formula  system  theory  remark  result
aqueous oxidation of the Si-Si bond of Si(SiH3)(NH2)(OH)-SiH3 (a cluster model of silicon with nitrogen) by H2O2  with 3 extra water molecules treated explicitly, 1 mol L⁻¹ etchant, oxidation via a multistep mechanism  r2SCAN-D4/SMD//B3LYP-D4  this method missed its lab check  Gibbs energy barrier at 25 °C (largest rise from the reactants or any minimum reached first) 38.6 kJ/mol; log10 of the Eyring rate per bond in s⁻¹ (25 °C, 1 mol/L of etchant) 6.0
amorphous In-Ga-Zn oxide (In:Ga:Zn = 3:2:1)  O atom (bonded to 3 In and 1 Ga; 2.88 Å from the defect) at an O vacancy (charge +2; the missing O was bonded to 2 In and 2 Ga; nearest metals In at 2.2 Å, Ga at 2.2 Å, Ga at 2.3 Å, In at 2.4 Å and In at 3.0 Å)  HSE06 on r2SCAN geometries  such values missed their lab check; a learned potential made the glass; includes a lasting rearrangement of the glass  quadrupole coupling C_Q of ¹⁷O 2.26 MHz
bare ruthenium(0001)  reaction [CH3O3S]* + Ru(tmm)(CO)3 → [CH3O3S]Ru(tmm)(CO)2* + CO (Ru(tmm)(CO)3 = tricarbonyl(trimethylenemethane)ruthenium) at a full inhibitor layer of methanesulfonic acid (bound by MeSO3H → CH3SO3* + ½ H2; 5.7 per nm²), 1.57 nm² supercell  r2SCAN+rVV10  an unconfirmed saddle  reacting Ru-O distance at the transition state 2.76 Å; reacting Ru-C distance at the transition state 2.61 Å
the reaction N2H4* → 2 NH2* on Rh(111) precovered with 3.0 CH2CHCH2 per nm²  1.01 nm² cell  RPBE//rev-vdW-DF2  not checked against measurements  reaction energy (each species adsorbed separately) -1.05 eV